Computed values

Task: estimate the RPBE//rev-vdW-DF2 result for tmeda adsorbed on Si-terminated NiSi2(111) precovered with 5.2 Cl per nm² (1.15 nm² cell, tmeda: tetramethylethylenediamine) (remark: the same calculation in rev-vdW-DF2 missed its lab check on clean surfaces).
Answer: energy of adsorption (negative = exothermic) 0.42 eV and ΔE_ads relative to the clean surface (positive = weaker adsorption) 0.25 eV

Q: What does ωB97M-V//r²SCAN+rVV10 give for AsH3 adsorbed at the bare (10-10) facet of AlN (molecular adsorbate, areal density 1.08 nm⁻²) (remark: not checked against measurements; at best metastable, as a reacted form is lower in r2SCAN+rVV10)?
A: The adsorption energy, defined as E(adsorbate/surface) − E(surface) − E(free adsorbate) is -0.94 eV.

Task: estimate the rev-vdW-DF2 result for SiH2Cl2 adsorbed on Si-terminated IrSi(011) (axes b < a < c) precovered with 7.6 Si per nm² (1.57 nm² cell) (remark: this method missed its lab check on clean surfaces).
Answer: energy of adsorption (negative = exothermic) -0.44 eV

Task: estimate the RPBE//rev-vdW-DF2 result for Ni(CH2CHCH2)2 on Ni/Si-terminated NiSi(111) with 5.2 preadsorbed CH3 per nm² (A = 1.16 nm²) (remark: the same calculation in rev-vdW-DF2 missed its lab check on clean surfaces).
Answer: energy of adsorption (negative = exothermic) 0.35 eV

Task: estimate the r²SCAN+rVV10//rev-vdW-DF2 result for (CH3)2NNH2 adsorbed on F-precovered Mo(110) with 10.7 F atoms per nm² (A = 1.12 nm²) (remark: the same calculation in rev-vdW-DF2 missed its lab check on clean surfaces; the layer rearranges into a higher form than its reference, and a lower one may exist; the layer has a lower arrangement that the search missed).
Answer: energy of adsorption (negative = exothermic) -2.11 eV and ΔE_ads relative to the clean surface (positive = weaker adsorption) -0.14 eV

Q: What does r²SCAN+rVV10//rev-vdW-DF2 give for O3* on dmbd-precovered Ru(0001) (1.3 dmbd/nm²) (1.59 nm² cell, dmbd: 2,3-dimethylbutadiene) (remark: the same calculation in rev-vdW-DF2 missed its lab check on clean surfaces; includes a transfer of charge that depends on the cell, and is probably overstated; an adsorbed state may be short-lived; only a state on top of the layer, and a chemisorbed one may have been missed; it may split as it lands)?
A: The energy of adsorption (negative = exothermic) is -0.91 eV.

Q: What does RPBE//rev-vdW-DF2 give for Si2H6 adsorbed on the Si-terminated (112) surface of tetragonal WSi2 precovered with Si at 9.6 nm⁻² (A = 1.24 nm²) (remark: the same calculation in rev-vdW-DF2 missed its lab check on clean surfaces; the surface itself rearranges)?
A: The energy of adsorption (negative = exothermic) is 0.31 eV and the ΔE_ads relative to the clean surface (positive = weaker adsorption) is 0.11 eV.

Q: What does r²SCAN+rVV10//rev-vdW-DF2 give for CH3 on PF3-precovered Ir(111) (2.9 PF3/nm²) (A = 1.03 nm²) (remark: the same calculation in rev-vdW-DF2 missed its lab check on clean surfaces)?
A: The energy of adsorption (negative = exothermic) is -2.16 eV and the ΔE_ads relative to the clean surface (positive = weaker adsorption) is 0.00 eV.

Q: What does r²SCAN+rVV10//rev-vdW-DF2 give for Cl adatom on Si-terminated PtSi(011) (b < a < c setting) with 5.1 Cl nm⁻² preadsorbed (A = 1.58 nm²) (remark: the same calculation in rev-vdW-DF2 missed its lab check on clean surfaces; the surface itself rearranges; the layer rearranges into a higher form than its reference, and a lower one may exist)?
A: The energy of adsorption (negative = exothermic) is -2.42 eV and the ΔE_ads relative to the clean surface (positive = weaker adsorption) is 1.58 eV.

Q: What does RPBE//rev-vdW-DF2 give for Ti(N(CH3)2)2Cl2 adsorbed on Si-terminated C54-TiSi2(111) precovered with 8.8 Si per nm² (A = 1.82 nm²) (remark: the same calculation in rev-vdW-DF2 missed its lab check on clean surfaces; the search may have missed a lower arrangement of the layer)?
A: The energy of adsorption (negative = exothermic) is 0.46 eV.

Q: What does r²SCAN+rVV10//rev-vdW-DF2 give for Ta(CH3)3Cl2/Si-terminated TaSi2(10-12) with an H precoverage of 13.8 nm⁻² (A = 1.53 nm²) (remark: the same calculation in rev-vdW-DF2 missed its lab check on clean surfaces)?
A: The energy of adsorption (negative = exothermic) is -0.62 eV.

Task: estimate the optB88-vdW//rev-vdW-DF2 result for CoH(PF3)4 on Co/Si-terminated CoSi(100) with 3.8 preadsorbed I atoms/nm² (A = 1.56 nm²) (remark: the same calculation in rev-vdW-DF2 missed its lab check on clean surfaces; the search may have missed a lower arrangement of the layer).
Answer: energy of adsorption (negative = exothermic) -0.99 eV and ΔE_ads relative to the clean surface (positive = weaker adsorption) -0.05 eV

Q: What does optB88-vdW//rev-vdW-DF2 give for SiH3N(CH3)2 adsorbed on Si-terminated Mo3Si(110) precovered with 5.9 I per nm² (1.35 nm² cell) (remark: the same calculation in rev-vdW-DF2 missed its lab check on clean surfaces)?
A: The energy of adsorption (negative = exothermic) is -0.51 eV.

Q: What does rev-vdW-DF2//r²SCAN+rVV10 give for HBr on GaN(0001) covered by Cl at three-quarters of a monolayer, counted per top Ga atom (molecular adsorbate, areal density 0.95 nm⁻²) (remark: not checked against measurements; the slab has an unscreened polarization field)?
A: The adsorption energy, defined as E(adsorbate/surface) − E(surface) − E(free adsorbate) is -0.18 eV.

Q: What does r²SCAN+rVV10 give for CHF3 on a free-standing WS2 monolayer (molecular adsorbate, areal density 0.72 nm⁻²) (remark: not checked against measurements)?
A: The adsorption energy, defined as E(adsorbate/surface) − E(surface) − E(free adsorbate) is -0.19 eV.

Task: estimate the r²SCAN+rVV10 result for SiHCl3 on Si(111) terminated by one Cl atom per surface Si atom (molecular adsorbate, areal density 0.87 nm⁻²) (remark: not checked against measurements).
Answer: adsorption energy, defined as E(adsorbate/surface) − E(surface) − E(free adsorbate) -0.29 eV